Calculations on the reaction Mo(CO)6 → Mo(CO)5* + CO* at a full inhibitor layer of (dimethylamino)dimethyl(octyl)silane (bound by SiMe2(nOct)(NMe2) → SiC11H26N* + CH3*; 1.3 per nm²) on bare W(110) (1.48 nm² cell, gas at 10 Pa) with transition-state theory on r²SCAN+rVV10 (remark: not checked against measurements; from a constrained structure, not a true saddle; the inhibitors move aside, over an unknown barrier; the rate leaves out the wait in a deeper state, so may be far too fast; the top may be a constrained point on the way into the layer; with estimated vibrations) yield a Arrhenius activation energy of the reaction from the adsorbed state (250 °C) of 0.57 eV, a log10 of the prefactor of the reaction from the adsorbed state in s⁻¹ (250 °C) of 12.1, a log10 of the rate constant of the reaction from the adsorbed state in s⁻¹ (250 °C) of 6.6, a log10 of the reverse rate constant in s⁻¹ (250 °C) of -20.0 and a log10 of the reaction probability per collision (250 °C) of -4.5.

Calculations on the reaction O-H* + Y(MeCp)3 → O-Y(MeCp)2* + MeCpH (Y(MeCp)3 = tris(methylcyclopentadienyl)yttrium) at a full inhibitor layer of butanethiol (bound by BuSH + OH* → C4H9S* + H2O; 3.3 per nm²), less one molecule per cell, on amorphous HfO2 with 6.7 OH per nm² (1.19 nm² cell, gas at 10 Pa) with transition-state theory on r²SCAN+rVV10 (remark: not checked against measurements; one patch of a glass that a learned potential made; the separated products may be too high; with estimated vibrations) yield a Arrhenius activation energy of desorption of the gaseous product (250 °C) of 0.86 eV, a log10 of the prefactor of desorption of the gaseous product in s⁻¹ (250 °C) of 17.1 and a log10 of the rate constant of desorption of the gaseous product in s⁻¹ (250 °C) of 8.8.

Calculations on the reaction [C2H5O]* + MoCl5 → Cl* + [C2H5O]MoCl4 at a full inhibitor layer of ethanol (bound by EtOH + OH* → C2H5O* + H2O; 4.7 per nm²), less one molecule per cell, on amorphous Ta2O5 with 4.7 OH per nm² (1.27 nm² cell, gas at 10 Pa) with transition-state theory on r²SCAN+rVV10 (remark: not checked against measurements; from a constrained structure, not a true saddle; one patch of a glass that a learned potential made; the slab has a lower form; the top may be a constrained point on the way into the layer; with estimated vibrations) yield a Arrhenius activation energy of the reaction from the adsorbed state (400 °C) of 0.89 eV, a log10 of the prefactor of the reaction from the adsorbed state in s⁻¹ (400 °C) of 11.9 and a log10 of the rate constant of the reaction from the adsorbed state in s⁻¹ (400 °C) of 5.3.

With transition-state theory on r²SCAN+rVV10, we obtain for diethylzinc adsorbed on a full inhibitor layer of (dimethylamino)trimethylsilane (bound by SiMe3(NMe2) + H* → SiC3H9* + C2H7N; 2.7 per nm²), less one molecule per cell, on amorphous Al2O3 with 7.2×10¹⁴ OH/cm² (A = 1.11 nm², P = 10 Pa) (remark: not checked against measurements; one patch of a glass that a learned potential made; the slab has a lower form; with estimated vibrations) a log10 of the equilibrium fractional coverage by the intact molecule, ignoring reactions (250 °C) of -2.7.

With r²SCAN+rVV10, we obtain for the reaction Ru(EtCp)2 → C14H17Ru* + H* (by C-H scission; Ru(EtCp)2 = bis(ethylcyclopentadienyl)ruthenium) at a full inhibitor layer of p-toluidine (bound by toluidine → C7H8N* + ½ H2; 1.9 per nm²) on bare Ru(0001) surface (1.57 nm² supercell) a Bader charge of the reacting C atom at the transition state of -0.24 e and a Bader charge of the reacting H atom at the transition state of -0.02 e.

Calculations on the reaction Hf(NEtMe)4 → HfC9H24N3* + C3H8N* (Hf(NEtMe)4 = tetrakis(ethylmethylamido)hafnium) on clean NiSi(010) facet (space group No. 62 in the Pnma setting, shortest lattice vector b) (2.26 nm² supercell) with r²SCAN+rVV10 (remark: this method missed its lab check on barriers; the slab has a lower form) yield an activation barrier (from the adsorbed state) of 0.27 eV and a transition-state energy (relative to the separated reactants) of -2.94 eV.

Calculations on H2 adsorbed on methylated amorphous SiO2 (a model of SiOCH), with 2.8 Si-CH3 and 1.4 OH per nm², carrying the product of O-H* + Mo(PhEt)2 → O-Mo(PhEt)(PhEt·H)* (1.45 nm² supercell) with transition-state theory on ωB97M-V//r²SCAN+rVV10 (remark: not checked against measurements; one patch of a glass that a learned potential made; the precursor's own reaction is doubtful; the slab may have a lower form) yield a log10 of the rate constant of molecular desorption in s⁻¹ (150 °C) of 12.9, a log10 of the rate constant of molecular desorption in s⁻¹ (250 °C) of 12.9, a log10 of the rate constant of molecular desorption in s⁻¹ (350 °C) of 12.9 and a log10 of the rate constant of molecular desorption in s⁻¹ (450 °C) of 12.8.

With optB88-vdW//r²SCAN+rVV10, we obtain for the reaction [C7H15F3NSi]* + MoCl5 → Cl* + [C7H15F3NSi]MoCl4* at a full inhibitor layer of (dimethylamino)dimethyl(3,3,3-trifluoropropyl)silane (bound by SiMe2(C2H4CF3)(NMe2) → SiC7H15NF3* + ½ H2; 2.0 per nm²) on bare Mo(110) (1.54 nm² cell) (remark: not checked against measurements; the top may be a constrained point on the way into the layer) a transition-state energy (relative to the separated reactants) of -1.40 eV.

With r²SCAN+rVV10, we obtain for MoO2Cl2 adsorbed on a full inhibitor layer of aniline (bound by aniline + OH* → C6H6N* + H2O; 3.3 per nm²), less one molecule per cell, on hydroxylated hexagonal La2O3(0001), with 10.0 OH per nm² (1.20 nm² cell) (remark: the slab has a lower form; the surface has many forms, and lower ones may exist) a shortest distance from the molecule's Mo to the surface's O of 2.19 Å, a shortest distance from the molecule's O to the surface's La of 2.51 Å, a shortest distance from the molecule's Mo to an inhibitor's N of 2.15 Å, a height of the precursor's Mo above the undisturbed layer's top heavy atom of -1.9 Å and a net Bader charge of the adsorbed molecule of -0.40 e.

Calculations on the reaction Hf(NMe2)4 → Hf(NMe2)3* + NMe2* (Hf(NMe2)4 = tetrakis(dimethylamido)hafnium) at a full inhibitor layer of 3-hexyne (bound by hexyne + H* → C6H11*; 2.7 per nm²), less one molecule per cell, on a-MoO3 with 4.1 OH/nm² (Mo native oxide model) (A = 1.46 nm², P = 10 Pa) with transition-state theory on optB88-vdW//r²SCAN+rVV10 (remark: not checked against measurements; a surface atom is drawn up, over an unknown barrier; from a constrained structure, not a true saddle; one patch of a glass that a learned potential made; with estimated vibrations) yield a log10 of the rate constant of the reaction from the adsorbed state in s⁻¹ (250 °C) of 8.1.

With ωB97M-V//r²SCAN+rVV10, we obtain for the reaction O-H* + HfCl4 → O-HfCl3* + HCl at a full inhibitor layer of (dimethylamino)trimethylsilane (bound by SiMe3(NMe2) + H* → SiC3H9* + C2H7N; 3.4 per nm²), less one molecule per cell, on Si(100)-(2×1), with one OH and one H on each dimer, and every OH on the same side of the row (1.18 nm² cell) (remark: not checked against measurements) a reaction energy (from the separated reactants to the separated products) of -0.61 eV.

With optB88-vdW//r²SCAN+rVV10, we obtain for the reaction Ru(acac)2(CO)2 → RuC12H14O6* (in which its C bonds to the surface's O; Ru(acac)2(CO)2 = bis(acetylacetonato)dicarbonylruthenium) on m-ZrO2(-111) hydroxylated with 4.5 bridging OH nm⁻² (1.33 nm² supercell) (remark: r2SCAN+rVV10 missed its lab check on barriers; crowded by its periodic images; includes a rearrangement of the surface; the adsorbed molecule has a nearly broken bond; the saddle may be that of another motion) an activation barrier (from the adsorbed state) of 2.85 eV.

With HSE06-D3(BJ)//r²SCAN+rVV10, we obtain for the reaction Ru(tmm)(CO)3 → Ru(tmm)(CO)2* + CO (Ru(tmm)(CO)3 = tricarbonyl(trimethylenemethane)ruthenium) at a full inhibitor layer of octylphosphonic acid (bound by OctPO3H2 + NH2* → PC8H18O3* + NH3; 4.3 per nm²), less one molecule per cell, on amorphous Si3N4 with 4.3 NH2 and 4.3 NH per nm² (1.16 nm² cell) (remark: not checked against measurements; a lower path may exist; a structure isn't fully relaxed; energies may be too low, as the slab itself rearranged; from a constrained structure, not a true saddle; its edge-sharing tetrahedra may be unusually reactive; one patch of a glass that a learned potential made; the reference layer relaxed to a lower form; the slab has a lower form) a transition-state energy (relative to the separated reactants) of 6.28 eV, an activation barrier (from the adsorbed state) of 6.95 eV and a shift of the transition-state energy by the inhibitor (inhibited less uninhibited surface, each at its best site) of 5.43 eV.

With r²SCAN+rVV10, we obtain for the reaction C8H10N* + H2 → PhNMe2 + H* at a full inhibitor layer of N,N-dimethylaniline (bound by PhNMe2 → C8H10N* + ½ H2; 2.2 per nm²) on clean TiN(100) surface (1.78 nm² supercell) a Bader charge of the reacting N atom at the transition state of -1.07 e and a Bader charge of the reacting C atom at the transition state of -0.32 e.

With transition-state theory on rev-vdW-DF2//r²SCAN+rVV10, we obtain for the reaction Si3H8 → SiH2(SiH3)* + SiH3* on bare Ge(100) slab with buckled Ge–Ge dimers in p(2×2) periodicity (A = 1.28 nm², P = 10 Pa) (remark: this method missed its lab check on sticking probabilities; a lower path may exist; with estimated vibrations) a log10 of the rate constant of the reaction from the adsorbed state in s⁻¹ (250 °C) of 4.7.

Calculations on the reaction C2H3O2* → CH3* + CO2 at a full inhibitor layer of acetic acid (bound by AcOH → C2H3O2* + ½ H2; 5.2 per nm²) on bare c-TaN(100) (distorted) (1.54 nm² supercell) with transition-state theory on rev-vdW-DF2//r²SCAN+rVV10 (remark: r2SCAN+rVV10 missed its lab check on layers' densities and losses; a higher saddle may lie on the way; a structure isn't fully relaxed; faster ways of decomposing weren't searched; the ideal slab's distortion is peculiar to this cell; with estimated vibrations) yield a log10 of the net rate per site in s⁻¹, ignoring competing reactions (150 °C) of -17.9, a log10 of the net rate per site in s⁻¹, ignoring competing reactions (250 °C) of -11.9, a log10 of the net rate per site in s⁻¹, ignoring competing reactions (350 °C) of -7.8 and a log10 of the net rate per site in s⁻¹, ignoring competing reactions (450 °C) of -4.8.

With transition-state theory on r²SCAN+rVV10, we obtain for the reaction [C2H3O2]* + HfI4 → I* + [C2H3O2]HfI3* at a full inhibitor layer of acetic acid (bound by AcOH → C2H3O2* + ½ H2; 6.7 per nm²) on bare Cu(111) surface (A = 1.48 nm², P = 10 Pa) (remark: not checked against measurements; from a constrained structure, not a true saddle; the top may be a constrained point on the way into the layer; with estimated vibrations) a log10 of the prefactor of the reaction from the adsorbed state in s⁻¹ (250 °C) of 12.7, a log10 of the rate constant of the reaction from the adsorbed state in s⁻¹ (250 °C) of 10.8 and a log10 of the reaction probability per collision (250 °C) of -3.8.

Calculations on tricarbonyl(trimethylenemethane)ruthenium adsorbed on a full inhibitor layer of 3-hexyne (bound by hexyne + H* → C6H11*; 2.7 per nm²), less one molecule per cell, on model native oxide of W: a-WO3, 4.1 OH nm⁻² (1.46 nm² supercell) with optB88-vdW//r²SCAN+rVV10 (remark: not checked against measurements; one patch of a glass that a learned potential made) yield a molecular adsorption energy (negative if bound) of -0.90 eV.

With transition-state theory on optB88-vdW//r²SCAN+rVV10, we obtain for the reaction MoO2Cl2 → MoOCl* + O* + Cl* (in which further bonds part too) on bare W-terminated (0001) WC (A = 0.88 nm², P = 10 Pa) (remark: r2SCAN+rVV10 missed its lab check on sticking probabilities; a bond of the adsorbed molecule is much longer than in the gas; a lower path may exist; a lower, reacted state exists; a structure isn't fully relaxed; other bonds change too; with estimated vibrations) a log10 of the rate constant of the reaction from the adsorbed state in s⁻¹ (250 °C) of 2.5.

With RPBE//r²SCAN+rVV10, we obtain for the reaction Ru(acac)3 → Ru(acac)2* + acac* (Ru(acac)3 = tris(acetylacetonato)ruthenium) on bare Pt(111) (1.67 nm² cell) (remark: not checked against measurements; a structure isn't fully relaxed; its electronic state is in doubt) a reaction energy (from the separated reactants to the adsorbed products, with the surface annealed) of 2.27 eV.